Computed values

Compound; System; Method; Remark; Result
C–SiH3 bond scission in cyclo[CH(SiH3)CHCHCHCH]* giving (Cp)* + SiH3* on Mo/Si-terminated tetragonal MoSi2(110); -; optB88-vdW//rev-vdW-DF2; "the same calculation in rev-vdW-DF2 missed its lab check; the barrier may be far too high, as the path may not begin at the reactant's lowest pose"; "activation barrier relative to the adsorbed reactant 1.15 eV; saddle-point energy with respect to the gaseous reactant -1.09 eV"
reaction Ni(dmap)2* → Ni(CH3N(CH3)CH2C(CH3)O)(dmap)* + H* on Al/Ni-terminated NiAl(110) precovered with 2.4 CH3 per nm²; 1.64 nm² cell, dmap: 1-dimethylamino-2-propoxide; RPBE//rev-vdW-DF2; the reactant is unbound in this method, so this means little; activation barrier relative to the adsorbed reactant 1.63 eV
reaction Ir(cod)(Cp)* → Ir(cyclo[CCHCHCHCH])(cod)* + H* on Ir(211) precovered with 7.7 CO per nm²; 1.82 nm² cell, cod: 1,5-cyclooctadiene; r2SCAN+rVV10//rev-vdW-DF2; "the same calculation in rev-vdW-DF2 missed its lab check on clean surfaces' barriers; the saddle has no imaginary mode on a rigid slab; the barrier may be too low, as DFT didn't follow the whole path"; activation barrier relative to the adsorbed reactant 0.91 eV
Rh(acac)3* → Rh(acac)2* + acac* on O-precovered Rh(211) (5.6 O/nm²); 1.78 nm² cell, acac: acetylacetonate; r2SCAN+rVV10//rev-vdW-DF2; "the same calculation in rev-vdW-DF2 missed its lab check on clean surfaces' barriers; DFT didn't follow the whole path; the slab's lower magnetic state isn't used"; activation barrier relative to the adsorbed reactant 1.11 eV
reaction Al(CH3CH(CH2)CH3)(Me-amd)* → Al(CH3CH(CH2)CH3)* + Me-amd* on Al/Cu-terminated θ-CuAl2(101); Me-amd: N,N'-dimethylacetamidinate; rev-vdW-DF2; "this method missed its lab check; DFT didn't follow the whole path"; activation barrier relative to the adsorbed reactant 0.73 eV
reaction NiCp(NO)* → Ni(cyclo[CCHCHCHCH])(NO)* + H* on Ni/Si-terminated NiSi(111) precovered with 7.8 Ni per nm²; A = 1.16 nm²; optB88-vdW//rev-vdW-DF2; the same calculation in rev-vdW-DF2 missed its lab check on clean surfaces' barriers; "activation barrier relative to the adsorbed reactant 0.84 eV; saddle-point energy with respect to the gaseous reactant -2.38 eV"
HCOOH* dissociation to HCOO* + H* on Cl/Mo(321) with 7.2 Cl atoms/nm²; A = 1.11 nm²; r2SCAN+rVV10//rev-vdW-DF2; "the same calculation in rev-vdW-DF2 missed its lab check on clean surfaces' barriers; the layer rearranges into a higher form than its reference, and a lower one may exist"; activation barrier relative to the adsorbed reactant 0.49 eV
reaction HfCpCl2* → HfCl2* + (Cp)* on Hf/N-terminated HfN(100); -; r2SCAN+rVV10//rev-vdW-DF2; "the same calculation in rev-vdW-DF2 missed its lab check; a much lower path may exist; DFT didn't follow the whole path"; activation barrier relative to the adsorbed reactant 1.34 eV
fragmentation of adsorbed SiHCl3 into adsorbed SiHCl2 and one chlorine adatom on the Si-terminated (111) face of C54 TiSi2 precovered with fluorine at an areal density of 13.2 atoms/nm²; A = 1.36 nm²; rev-vdW-DF2; "this method missed its lab check on clean surfaces' barriers; the surface itself rearranges; the layer rearranges into a lower form than its reference; counts from the reactant's rearranged layer; the search may have missed a lower arrangement of the layer; may include a further rebuilding of the surface; the layer is metastable; further bonds break past the saddle"; activation barrier relative to the adsorbed reactant 2.66 eV
reaction Hf(CH2)* → Hf* + CH2* on Si-terminated HfSi(210) (axes b < c < a); -; r2SCAN+rVV10//rev-vdW-DF2; the same calculation in rev-vdW-DF2 missed its lab check; activation barrier relative to the adsorbed reactant 1.03 eV
the reaction SiCl2I2* → SiClI2* + Cl* on Co/Si-terminated CoSi2(110); -; rev-vdW-DF2; this method missed its lab check; "activation barrier relative to the adsorbed reactant 0.55 eV; saddle-point energy with respect to the gaseous reactant -0.44 eV"
elementary step CH3CH2OH* + * → CH3CHOH* + H* on Pt(111); -; RPBE//rev-vdW-DF2; the reactant is unbound in this method, so this means little; activation barrier relative to the adsorbed reactant 0.63 eV
RuCl4* → RuCl3* + Cl* on the Al-terminated RuAl(100) surface with 4.7 C2H5/nm² preadsorbed; A = 1.07 nm²; RPBE//rev-vdW-DF2; "the layer rearranges into a higher form than its reference, and a lower one may exist; the barrier may be too high, as the path starts above the reactants' lowest state"; activation barrier relative to the adsorbed reactant 0.21 eV
surface reaction HCOOH_ads → HCOO_ads + H_ads on Ru(0001) with 2.9 × 10¹⁴ cm⁻² of preadsorbed PF3; A = 1.02 nm²; r2SCAN+rVV10//rev-vdW-DF2; the same calculation in rev-vdW-DF2 missed its lab check on clean surfaces' barriers; "activation barrier relative to the adsorbed reactant 0.36 eV; reverse reaction barrier with respect to separately adsorbed products 1.48 eV; ΔE_a,app (covered − clean), with gas-phase reference states -0.08 eV"
cleavage of ZrCl2* into ZrCl* + Cl* on a D0₂₃ ZrAl3(110) slab terminated by Al; -; rev-vdW-DF2; this method missed its lab check; activation barrier relative to the adsorbed reactant 0.70 eV
the reaction Al(CH3)2Cl* → Al(CH3)Cl* + CH3* on Al/Ir-terminated IrAl(110) precovered with 15.6 Ir per nm²; 1.02 nm² cell; rev-vdW-DF2; "this method missed its lab check on clean surfaces' barriers; a bond is so stretched that an adsorbate may be little more than its pieces; an adsorbed state may be short-lived; it may split as it lands; further bonds break past the saddle"; activation barrier relative to the adsorbed reactant 0.20 eV
the reaction SiI2N(CH3)2* → N(CH3)2* + SiI2* on Si-terminated Mo5Si3(110); -; optB88-vdW//rev-vdW-DF2; the same calculation in rev-vdW-DF2 missed its lab check; activation barrier relative to the adsorbed reactant 0.51 eV
the reaction Co(CO)2(NO)* → Co(CO)(NO)* + CO* on Co(0001); -; RPBE//rev-vdW-DF2; a ligand is bound by another atom than usual; activation barrier relative to the adsorbed reactant 0.43 eV